First-principles data

## C (No. 227), pair made of substitutional B and substitutional S, charge 0, spin 1/2, about Cs symmetry, nucleus: C with 3 C at 1.50 to 1.55 Å and 1 S at 1.70 Å, 1.7 Å from the atom with the most spin, mean of 2 alike
DD-PBE0 on HSE06 geometries results
isotropic ¹³C hyperfine coupling a: 106 MHz
axial ¹³C hyperfine coupling b (A∥ = a + 2b): 10.0 MHz
net spin on the atom (in its Voronoi cell): 0.103 electrons